* GeNbS6Zr [P3m1]: LDA formation energy -1.08 eV/atom
* NbO10V3 [Pm]: r²SCAN+rVV10 (remark: doubtful: it includes the strain energy of another functional's geometry) formation energy -2.61 eV/atom
* AgAlO4Zn2 [I-42m]: RPA@r²SCAN formation energy -1.89 eV/atom
* AuGaMn [P6_3/mmc]: PBEsol formation energy -0.09 eV/atom
* I6K2LiY [Fm-3m]: PBEsol formation energy -1.56 eV/atom
* Na4InI5 [Immm]: HSE06 formation energy -1.28 eV/atom
* InMo2O8Sc [P-3m1]: LDA (remark: doubtful: it includes the strain energy of another functional's geometry) formation energy -2.46 eV/atom
* Mg2PbGeAs4 [I-4]: MACE-MPA-0 (machine-learned potential) formation energy -0.18 eV/atom
* CaAuAl [P4/nmm]: OFR2 formation energy -0.67 eV/atom
* HfLa2O6Sr [R3]: r²SCAN formation energy -3.59 eV/atom
* La2Rh [R-3m]: RPA@r²SCAN (remark: doubtful: it includes the strain energy of another functional's geometry) formation energy -0.40 eV/atom
* NbSe6SnZr [R3]: r²SCAN (remark: doubtful: it includes the strain energy of another functional's geometry) formation energy -0.93 eV/atom
* Cs2HgNa2P2 [R-3m]: HSE06 formation energy -0.35 eV/atom
* LuAlCl6 [C2]: vdW-DF-cx formation energy -2.04 eV/atom
* FeLiO6Zr2 [R3]: OFR2 formation energy -2.68 eV/atom
* CaCr4MnSe8 [F-43m]: HSE06 formation energy -1.04 eV/atom
* CdHg5Se3Te3 [P3m1]: PBEsol formation energy -0.20 eV/atom
* AlInTe2 [I4/mcm]: LDA (remark: doubtful: it includes the strain energy of another functional's geometry) formation energy -0.34 eV/atom
* Cd5S4Te [P3m1]: TM (remark: doubtful: it includes the strain energy of another functional's geometry) formation energy -0.52 eV/atom
* Bi2Mg4RbSb [P4/mmm]: r²SCAN+D3(BJ)-ATM formation energy -0.52 eV/atom
* Ag4AlGa3Sc4 [Imm2]: MACE-MPA-0 (machine-learned potential) formation energy -0.43 eV/atom
* AgAsCu2S4 [Pmn2_1]: PBEsol formation energy -0.20 eV/atom
* Be2Cd3Se2Te3 [R3m]: PET-OMAD-S (machine-learned potential) formation energy -0.35 eV/atom
* Ca2MnO3 [Immm]: BEEF-vdW formation energy -2.52 eV/atom
* Fe2RuZn3 [P4/mmm]: SevenNet-l3i5 (machine-learned potential) (remark: doubtful: it relaxed to a cell whose proportions differ from the given one's by over 8%) formation energy 0.09 eV/atom
* LiLuZn [P-62m]: r²SCAN formation energy -0.17 eV/atom
* Al2Ba2Pt [R-3m]: PBEsol formation energy -0.57 eV/atom
* CdAl2Se4 (cadmium aluminum selenide) [P-42m]: r²SCAN formation energy -0.95 eV/atom
* Ti6ZnSb2 [P-62m]: PBEsol formation energy -0.41 eV/atom
* Al2BaCaZn2 [P-3m1]: PET-OMAD-S (machine-learned potential) formation energy -0.24 eV/atom
* AuCs4P2Rb [R-3m]: PET-MAD-S 1.6+D3(BJ) (machine-learned potential) formation energy -0.47 eV/atom
* Ga7N3SbAs3 [R3]: r²SCAN formation energy -0.24 eV/atom